DFT results

Q: What does r2SCAN+rVV10 give for C6H6CuN8O4 [P21/c]?
A: The electrons per atom (filled shells, N 2p) is 2.9, the band centre from the valence band top (filled shells, N 2p) is -4.94 eV, the electrons per atom (filled shells, H 1s) is 0.6 and the band centre from the valence band top (filled shells, H 1s) is -6.64 eV.

Task: estimate the r2SCAN result for Tc3P [I-42m].
Answer: electrons per atom (filled shells, Tc 4d) 6.1, band centre from the Fermi level (filled shells, Tc 4d) -3.13 eV, electrons per atom (filled shells, P 3p) 3.4 and band centre from the Fermi level (filled shells, P 3p) -6.01 eV

Q: What does r2SCAN give for YPaN2Se [I4mm]?
A: The electrons per atom (filled shells, N 2p) is 3.8, the band centre from the valence band top (filled shells, N 2p) is -2.24 eV, the electrons per atom (filled shells, Se 4p) is 4.7 and the band centre from the valence band top (filled shells, Se 4p) is -1.68 eV.

Q: What does r2SCAN give for In$_{2}$SnTeO$_{8}$ [#65]?
A: The electrons per atom (filled shells, In 5s) is 0.5, the band centre from the valence band top (filled shells, In 5s) is -5.10 eV, the electrons per atom (filled shells, In 5p) is 0.7, the band centre from the valence band top (filled shells, In 5p) is -3.41 eV, the electrons per atom (filled shells, Sn 5s) is 0.7 and the band centre from the valence band top (filled shells, Sn 5s) is -6.41 eV.

Task: estimate the r2SCAN+rVV10 result for RbLiPuTe$_{3}$ [#63].
Answer: electrons per atom (filled shells, Rb 4p) 6.0, band centre from the valence band top (filled shells, Rb 4p) -10.80 eV, electrons per atom (filled shells, Pu 6d) 2.5, electrons per atom (filled shells, Pu 5f) 5.2, band centre from the valence band top (filled shells, Pu 5f) -1.36 eV and electrons per atom (filled shells, Te 5s) 1.7

Task: estimate the r2SCAN+U result for MnCrTi(PO4)3 [R3c].
Answer: electrons per atom (filled shells, P 3p) 1.0, band centre from the valence band top (filled shells, P 3p) -6.02 eV, electrons per atom (filled shells, O 2p) 5.0 and band centre from the valence band top (filled shells, O 2p) -3.80 eV

Task: estimate the r2SCAN+rVV10 result for C$_{15}$H$_{13}$Cl$_{2}$N$_{3}$O$_{5}$ [#9].
Answer: electrons per atom (filled shells, C 2p) 2.6, band centre from the valence band top (filled shells, C 2p) -5.41 eV, electrons per atom (filled shells, H 1s) 0.6, band centre from the valence band top (filled shells, H 1s) -5.51 eV, electrons per atom (filled shells, O 2p) 4.4 and band centre from the valence band top (filled shells, O 2p) -3.78 eV

Q: What does r2SCAN give for Mg2Rh5AlSi2 [P4/mbm]?
A: The electrons per atom (filled shells, Rh 4d) is 8.6, the band centre from the Fermi level (filled shells, Rh 4d) is -3.07 eV, the electrons per atom (filled shells, Al 3p) is 2.2, the band centre from the Fermi level (filled shells, Al 3p) is -3.73 eV, the electrons per atom (filled shells, Si 3p) is 2.8 and the band centre from the Fermi level (filled shells, Si 3p) is -4.94 eV.

Q: What does r2SCAN+rVV10 give for CsRbAs$_{2}$P [#69]?
A: The electrons per atom (filled shells, Cs 5p) is 6.0, the band centre from the valence band top (filled shells, Cs 5p) is -9.66 eV, the electrons per atom (filled shells, Rb 4p) is 6.0, the band centre from the valence band top (filled shells, Rb 4p) is -11.84 eV, the electrons per atom (filled shells, As 4s) is 1.7 and the band centre from the valence band top (filled shells, As 4s) is -10.84 eV.

Task: estimate the r2SCAN result for YPdGe$_{2}$ [#166].
Answer: electrons per atom (filled shells, Y 4d) 2.2, band centre from the Fermi level (filled shells, Y 4d) -2.90 eV, electrons per atom (filled shells, Pd 4d) 9.2, band centre from the Fermi level (filled shells, Pd 4d) -4.08 eV, electrons per atom (filled shells, Ge 4s) 1.4 and band centre from the Fermi level (filled shells, Ge 4s) -9.16 eV

Task: estimate the r2SCAN result for Y2TaB6 [P6/mmm].
Answer: electrons per atom (filled shells, Y 4d) 2.1, band centre from the Fermi level (filled shells, Y 4d) -3.45 eV, electrons per atom (filled shells, Ta 5d) 3.7, band centre from the Fermi level (filled shells, Ta 5d) -2.94 eV, electrons per atom (filled shells, B 2p) 2.4 and band centre from the Fermi level (filled shells, B 2p) -3.98 eV

Q: What does r2SCAN give for CrGa [R-3m]?
A: The electrons per atom (filled shells, Cr 3d) is 5.0, the band centre from the Fermi level (filled shells, Cr 3d) is -2.26 eV, the electrons per atom (filled shells, Ga 4s) is 1.1, the band centre from the Fermi level (filled shells, Ga 4s) is -6.68 eV, the electrons per atom (filled shells, Ga 4p) is 2.2 and the band centre from the Fermi level (filled shells, Ga 4p) is -3.62 eV.

Task: estimate the r2SCAN result for NbV$_{6}$W [#38].
Answer: electrons per atom (filled shells, Nb 4d) 4.5, band centre from the Fermi level (filled shells, Nb 4d) -1.92 eV, electrons per atom (filled shells, V 3d) 3.9, band centre from the Fermi level (filled shells, V 3d) -1.42 eV, electrons per atom (filled shells, W 5d) 5.1 and band centre from the Fermi level (filled shells, W 5d) -2.11 eV

Q: What does r2SCAN give for TiTa6Sn [Amm2]?
A: The electrons per atom (filled shells, Ti 3d) is 2.9, the band centre from the Fermi level (filled shells, Ti 3d) is -1.38 eV, the electrons per atom (filled shells, Ta 5d) is 4.0, the band centre from the Fermi level (filled shells, Ta 5d) is -1.90 eV, the electrons per atom (filled shells, Sn 5s) is 1.3 and the band centre from the Fermi level (filled shells, Sn 5s) is -8.60 eV.

Q: What does r2SCAN give for La5ZnGa4 [P4/mmm]?
A: The electrons per atom (filled shells, Ga 4s) is 1.2, the band centre from the Fermi level (filled shells, Ga 4s) is -5.84 eV, the electrons per atom (filled shells, Ga 4p) is 1.9 and the band centre from the Fermi level (filled shells, Ga 4p) is -1.37 eV.

Q: What does r2SCAN give for La$_{2}$Ni$_{9}$Ge [#65]?
A: The electrons per atom (filled shells, Ge 4s) is 1.4, the band centre from the Fermi level (filled shells, Ge 4s) is -9.62 eV, the electrons per atom (filled shells, Ge 4p) is 3.2 and the band centre from the Fermi level (filled shells, Ge 4p) is -3.95 eV.

Q: What does r2SCAN give for NiGeP [#14]?
A: The electrons per atom (filled shells, Ni 3d) is 8.8, the band centre from the Fermi level (filled shells, Ni 3d) is -2.99 eV, the electrons per atom (filled shells, Ge 4s) is 1.6, the band centre from the Fermi level (filled shells, Ge 4s) is -8.47 eV, the electrons per atom (filled shells, Ge 4p) is 2.6 and the band centre from the Fermi level (filled shells, Ge 4p) is -3.98 eV.

Task: estimate the r2SCAN result for La$_{4}$GaSnO [#63].
Answer: electrons per atom (filled shells, O 2p) 4.7 and band centre from the Fermi level (filled shells, O 2p) -5.40 eV

Task: estimate the r2SCAN result for Sr$_{2}$LaTaN$_{4}$ [#31].
Answer: electrons per atom (filled shells, N 2p) 4.3 and band centre from the valence band top (filled shells, N 2p) -1.59 eV

Q: What does r2SCAN give for U$_{2}$OsAl$_{3}$ [#194]?
A: The electrons per atom (filled shells, Al 3p) is 2.0 and the band centre from the Fermi level (filled shells, Al 3p) is -3.28 eV.

Q: What does r2SCAN give for K$_{3}$MnCrO$_{8}$ [#160]?
A: The electrons per atom (filled shells, K 3p) is 6.0, the band centre from the valence band top (filled shells, K 3p) is -11.33 eV, the electrons per atom (filled shells, Mn 3d) is 4.7, the band centre from the valence band top (filled shells, Mn 3d) is -5.49 eV, the electrons per atom (filled shells, Cr 3d) is 3.9 and the band centre from the valence band top (filled shells, Cr 3d) is -3.24 eV.

Q: What does r2SCAN+U give for Ba3Zr2VO9 [C2/m]?
A: The electrons per atom (filled shells, Ba 5p) is 5.9, the band centre from the valence band top (filled shells, Ba 5p) is -11.55 eV, the electrons per atom (filled shells, Zr 4d) is 1.9, the band centre from the valence band top (filled shells, Zr 4d) is -3.96 eV, the electrons per atom (filled shells, V 3d) is 2.9 and the band centre from the valence band top (filled shells, V 3d) is -3.33 eV.

Task: estimate the r2SCAN+rVV10 result for Cs2Cu2ThSe4 [C2/m].
Answer: electrons per atom (filled shells, Cs 5p) 6.0, band centre from the valence band top (filled shells, Cs 5p) -9.26 eV, electrons per atom (filled shells, Cu 3d) 9.8, band centre from the valence band top (filled shells, Cu 3d) -1.87 eV, electrons per atom (filled shells, Th 6d) 2.4 and electrons per atom (filled shells, Th 5f) 0.6

Task: estimate the r2SCAN result for CsRb$_{2}$AgF$_{4}$ [#63].
Answer: electrons per atom (filled shells, Cs 5p) 5.9, band centre from the valence band top (filled shells, Cs 5p) -6.57 eV, electrons per atom (filled shells, Rb 4p) 6.0, band centre from the valence band top (filled shells, Rb 4p) -8.57 eV, electrons per atom (filled shells, Ag 4d) 9.9 and band centre from the valence band top (filled shells, Ag 4d) -1.03 eV

Task: estimate the r2SCAN result for Rb$_{2}$K$_{2}$Au$_{2}$O [#71].
Answer: electrons per atom (filled shells, Rb 4p) 6.0, band centre from the valence band top (filled shells, Rb 4p) -11.01 eV, electrons per atom (filled shells, K 3p) 6.0, band centre from the valence band top (filled shells, K 3p) -14.10 eV, electrons per atom (filled shells, Au 5d) 9.9 and band centre from the valence band top (filled shells, Au 5d) -2.85 eV

Task: estimate the r2SCAN result for Y$_{3}$AgGa$_{2}$ [#123].
Answer: electrons per atom (filled shells, Ga 4p) 2.3 and band centre from the Fermi level (filled shells, Ga 4p) -2.00 eV

Task: estimate the r2SCAN result for Fe$_{13}$Pt$_{3}$ [#38].
Answer: electrons per atom (filled shells, Fe 3d) 6.7, band centre from the Fermi level (filled shells, Fe 3d) -2.78 eV, electrons per atom (filled shells, Pt 5d) 9.0 and band centre from the Fermi level (filled shells, Pt 5d) -4.27 eV

Q: What does r2SCAN+U give for Ca$_{2}$MnV$_{2}$O$_{8}$·2H$_{2}$O [#2]?
A: The electrons per atom (filled shells, H 1s) is 0.4 and the band centre from the valence band top (filled shells, H 1s) is -8.50 eV.

Task: estimate the r2SCAN+rVV10 result for TaNi2Te2Se [P21/m].
Answer: electrons per atom (filled shells, Ni 3d) 8.9, band centre from the Fermi level (filled shells, Ni 3d) -1.90 eV, electrons per atom (filled shells, Ta 5d) 4.1, band centre from the Fermi level (filled shells, Ta 5d) -2.96 eV, electrons per atom (filled shells, Te 5s) 1.8 and band centre from the Fermi level (filled shells, Te 5s) -11.63 eV

Task: estimate the r2SCAN+U result for CaCoO$_{3}$ [#2].
Answer: electrons per atom (filled shells, Co 3d) 6.9, band centre from the valence band top (filled shells, Co 3d) -3.38 eV, electrons per atom (filled shells, O 2p) 5.0 and band centre from the valence band top (filled shells, O 2p) -2.42 eV

Q: What does r2SCAN give for Tl$_{2}$Ti$_{2}$O$_{7}$ [#12]?
A: The electrons per atom (filled shells, O 2p) is 4.9 and the band centre from the valence band top (filled shells, O 2p) is -1.99 eV.

Q: What does r2SCAN give for Nb2Ru5Ir [Pbam]?
A: The electrons per atom (filled shells, Nb 4d) is 4.1, the band centre from the Fermi level (filled shells, Nb 4d) is -2.93 eV, the electrons per atom (filled shells, Ru 4d) is 7.2, the band centre from the Fermi level (filled shells, Ru 4d) is -2.64 eV, the electrons per atom (filled shells, Ir 5d) is 7.8 and the band centre from the Fermi level (filled shells, Ir 5d) is -3.36 eV.